Calculated properties

Calculations on an O atom (bonded to 2 In, 1 Ga and 1 Zn; 2.92 Å from the defect) at interstitial H (charge -1; as a hydroxyl; nearest metals Zn at 2.4 Å, Zn at 2.5 Å, In at 2.6 Å, Zn at 3.0 Å and Ga at 3.4 Å) in a-InGaZnO$_4$ with LAK on r2SCAN geometries (remark: such values missed their lab check; a learned potential made the glass; metals trap two of the electrons, and in HSE06 such forms are almost never as stable as charge +1; the sign means little, as η is near 1) yield a quadrupole coupling C_Q of ¹⁷O of -2.57 MHz.